Calculated properties

[learned potential, on a structure that it relaxed and DFT didn't] Au2TlP2 in Cmcm, (110) surface: MLIP adsorption energy of H (MLIP-relaxed structure, no DFT relaxation) = -0.29 eV, MLIP adsorption energy of CH3 at the MLIP-relaxed geometry, without DFT relaxation = 0.04 eV, MLIP adsorption energy of H relative to that of CH3 (MLIP-relaxed structure, no DFT relaxation) = -0.33 eV
[r2SCAN] PaPd2Bi in Fm-3m: ΔHf = -0.5 eV/atom
[PET-MAD, Reuss's bound at 300 K (on a structure that the potential relaxed and DFT didn't)] Cd3GeSe5 in No. 20: KR (300 K, MLIP) = 34 GPa
[RPBE] As2Ru2Th in No. 139, (001) surface plane: ΔE_ads of undissociated N2 at the RPBE level = -0.50 eV
[HSE (33% exact exchange) defect calculations] GaP grown in a hydrogen ambient (10^−1 bar, 720 °C, anion share 0.5) with Mg at a doping level of 10^16.9 cm⁻³ and given a post-growth anneal at 550 °C: acceptor transition level relative to the VBM = 0.0392 eV
[r2SCAN] Si: silicon with 1 B added and 2 Si removed, structure cc52f0: energy relative to the initial configuration = -3.52 eV
[r2SCAN solubility by mass action in a pair-diffusion simulation] P-doped Si (42 nm, 6×10²⁰ cm⁻³) on B-doped Si (2×10¹⁷ cm⁻³) annealed for 0.001 s at 1250 °C: active dopant concentration at zero depth = 33.1 10¹⁹ cm⁻³
[effective-mass theory with HSE06 parameters and dopant level, in ionisation statistics] silicon under +0.27% strain with gallium impurities at a concentration of 5×10¹⁶/cm³: impurity freeze-out temperature = 149 K